wurtzite gallium monoarsenide, rhodium substitutional on gallium, 1 in 24
functional: HSE06 hybrid DFT
theoretical largest energy gap near the Fermi level: 0.617 eV
theoretical energy separation between the highest filled and lowest empty states: 0.617 eV
measured: GaAs (phase not stated): band gap = 1.42 eV (approximate, undoped)

VW8 [I4/mmm]
functional: MACE-MPA-0 (machine-learned potential)
V/N: 16 Å3/atom

Hf5In3 [P63/mcm]
functional: vdW-DF-C09
near-Fermi-level density of states (DOS, window half-width ≈ 0.4 eV): 0.862 states/eV per atom

(11-20) BaTaRhO6 surface [P312], 10.5 Å film
functional: r2SCAN meta-GGA
magnetic moment per atom: 0.1 μB/atom